Simulation summary

Crystal  Case  Functional  Remark  Result
Cl at the fcc Cu Σ5 (210)[001] symmetric tilt GB  area per solute atom of 0.86 nm²  DFT (r2SCAN)  only its sign was checked against measurements  ΔW_sep per solute atom (Rice-Wang), solute at the most stable site of either fracture surface, negative for embrittlement -2.95 eV; change in work of separation per unit area (solute at its most stable site on either fracture surface) -0.55 J m⁻²
Mo (bcc) sigma-5 (310)[001] symmetric tilt boundary containing Ge  area per solute atom of 0.78 nm²  DFT (r2SCAN)  only its sign was checked against measurements  solute-induced change in the work of separation per solute atom in the Rice-Wang model, solute staying where cleavage leaves it (negative = embrittling) -1.54 eV; change in work of separation per unit area (solute left in its as-cleaved position) -0.31 J m⁻²
Mg at the (11-21)[1-100] symmetric tilt grain boundary of hcp Ru  area per solute atom of 0.84 nm²  DFT (r2SCAN)  only its sign was checked against measurements; the host has moments that may be an artifact  solute-induced change in the work of separation per solute atom in the Rice-Wang model, solute staying where cleavage leaves it (negative = embrittling) -1.18 eV; change in work of separation per unit area (solute left in its as-cleaved position) -0.23 J m⁻²
Cu at the Σ11 (113)[1-10] symmetric tilt grain boundary of fcc Rh  area per solute atom of 0.84 nm²  DFT (r2SCAN)  only its sign was checked against measurements  ΔW_sep per solute atom (Rice-Wang), solute at the most stable site of either fracture surface, negative for embrittlement -0.42 eV; change in work of separation per unit area (solute at its most stable site on either fracture surface) -0.08 J m⁻²
Al substituting for Co at the Σ3 (112)[1-10] symmetric tilt grain boundary in fluorite CoSi2  one solute atom per 1.04 nm²  RPBE  not checked against measurements; the fracture surfaces are metastable  ΔW_sep per solute atom (Rice-Wang), solute at the most stable site of either fracture surface, negative for embrittlement -1.87 eV